Simulation summary

- monoclinic InAl₂P₂As (Cm, no. 8), (010)-oriented surface, 4.0 Å film: MVS ionisation energy 6.29 eV
- tetragonal RhNi₄Cu₄ (I4/mmm, no. 139), (110)-oriented surface, 10.7 Å film: PBEsol+DMFT largest persistent d-electron local moment in the paramagnet 0.599 Bohr magnetons, maximum short-time (τ = 0) d-shell moment 1.171 Bohr magnetons, effective mass enhancement 2.070
- orthorhombic CaPtAs (Pmc2₁, no. 26), (110)-oriented surface, 3.9 Å film: EV93 E_vac − E_CBM 1.92 eV
- monoclinic InAl₃AsSb₃ (Pm, no. 6), Ge_Sb (next to 2 Al and 2 In), 1 in 12: HSE06 calculated widest DOS gap near the Fermi level EF 0.630 eV, calculated E_gap (HOMO-LUMO) 0.000 eV
- TaW3 (Immm), (010) surface, 6.7 Å film: r²SCAN WF 4.87 eV
- AgBGeO4 (I-4): MACE-MPA-0+D3(BJ) (machine-learned potential) lowest q = 0 optical phonon frequency ν_opt (minus sign if imaginary) 85.02 cm⁻¹
- tetragonal IrCoGe₂ (P4/mmm, no. 123): PET-OMat-S (machine-learned potential) formation enthalpy 0.00 eV per atom
- Zr4Se3S (C2): SevenNet-0+D3(BJ) (machine-learned potential) bulk modulus B 124 GPa
- ZrTiSi4 (P-1), (010) surface, 15.1 Å film: PET-OMat-S (machine-learned potential) γ_surf 1.47 J/m²
- pyrite-type SnN₂, (001)-oriented surface, 5.1 Å film: r²SCAN calculated minimum direct energy gap 1.080 eV
- ScTlGeCl₆, (11-20) film, about 10 Å thick (on the ordered crystal's own axes): N12-SX calculated minimum direct energy gap 4.206 eV
- orthorhombic Mg₄YAg (Pmma, no. 51), (001)-oriented surface, 22.9 Å film: r²SCAN γ_surf 1.01 J/m²